Simulation summary

MgO, Na_Mg–Ti_Mg, -1 charge state, total spin 1, close to C2v by HSE06 hybrid DFT => total spin-up minus spin-down population of the Mg atoms 0.06 electrons, total spin-up minus spin-down population of the Na atoms 0.00 electrons, total spin-up minus spin-down population of the O atoms 0.25 electrons, total spin-up minus spin-down population of the Ti atoms 1.68 electrons